Calculated properties

sinoite (disilicon dinitride oxide), defect pair of oxygen-site fluorine and a nitrogen vacancy (FO–VN), q = +1, S = 1/2, approximately C1 symmetry / r2SCAN on HSE06 geometries (remark: this charge is never the stable one) / combined contribution of all fluorine atoms to the net spin magnetisation: 0.02 electrons / combined contribution of all nitrogen atoms to the net spin magnetisation: 0.19 electrons / combined contribution of all oxygen atoms to the net spin magnetisation: 0.08 electrons / combined contribution of all silicon atoms to the net spin magnetisation: 0.71 electrons
alpha-gallium mononitride, defect pair of nitrogen-site fluorine and a gallium vacancy (FN–VGa), q = 0, S = 1/2, approximately C1 symmetry / HSE06 / combined contribution of all fluorine atoms to the net spin magnetisation: 0.00 electrons / combined contribution of all gallium atoms to the net spin magnetisation: -0.01 electrons / combined contribution of all nitrogen atoms to the net spin magnetisation: 1.01 electrons
monoclinic HfO2 (P21/c), interstitial F next to interstitial H, charge +1, spin 1/2, about C1 symmetry / PBEsol on HSE06 geometries / combined contribution of all fluorine atoms to the net spin magnetisation: 0.09 electrons / combined contribution of all hydrogen atoms to the net spin magnetisation: 0.00 electrons / combined contribution of all hafnium atoms to the net spin magnetisation: -0.01 electrons / combined contribution of all oxygen atoms to the net spin magnetisation: 0.92 electrons
alpha-quartz silicon(IV) oxide (P3_221), defect pair of oxygen-site fluorine and an oxygen vacancy (FO–VO), q = 0, S = 1/2, approximately C1 symmetry / HSE06 / combined contribution of all fluorine atoms to the net spin magnetisation: 0.01 electrons / combined contribution of all oxygen atoms to the net spin magnetisation: 0.27 electrons / combined contribution of all silicon atoms to the net spin magnetisation: 0.72 electrons
beta-gallia, defect pair of oxygen-site fluorine and a gallium vacancy (FO–VGa), charge 0, spin 1, on the Ga site with 4 O at a mean 1.84 Å and the O site with 3 Ga at a mean 1.91 Å, about C1 symmetry / PBEsol on HSE06 geometries / combined contribution of all fluorine atoms to the net spin magnetisation: 0.00 electrons / combined contribution of all gallium atoms to the net spin magnetisation: -0.03 electrons / combined contribution of all oxygen atoms to the net spin magnetisation: 2.03 electrons
zincblende Si0.5Ge0.5 (F-43m), defect pair of a germanium vacancy and the fluorine interstitial (V_Ge–F_i), spin-1/2 center in the ordered alloy, -2 charge state, symmetry close to Cs / DD-PBE0 on HSE06 geometries / combined contribution of all fluorine atoms to the net spin magnetisation: 0.02 electrons / combined contribution of all germanium atoms to the net spin magnetisation: 0.59 electrons / combined contribution of all silicon atoms to the net spin magnetisation: 0.39 electrons
c-indium sesquioxide, defect pair of the fluorine interstitial and the fluorine interstitial (F_i–F_i), q = -1, S = 1/2, approximately C1 symmetry / r2SCAN on HSE06 geometries / combined contribution of all fluorine atoms to the net spin magnetisation: 0.07 electrons / combined contribution of all indium atoms to the net spin magnetisation: -0.02 electrons / combined contribution of all oxygen atoms to the net spin magnetisation: 0.95 electrons
monoclinic zirconium oxide (P2_1/c), defect pair of oxygen-site fluorine and the hydrogen interstitial (F_O–H_i), q = +1, S = 1/2, 3-fold coordinated O site with a mean Zr–O distance of 2.09 Å, approximate C1 symmetry / DD-PBE0 on HSE06 geometries (remark: this charge is never the stable one) / combined contribution of all fluorine atoms to the net spin magnetisation: 0.01 electrons / combined contribution of all hydrogen atoms to the net spin magnetisation: 0.01 electrons / combined contribution of all oxygen atoms to the net spin magnetisation: 0.31 electrons / combined contribution of all zirconium atoms to the net spin magnetisation: 0.67 electrons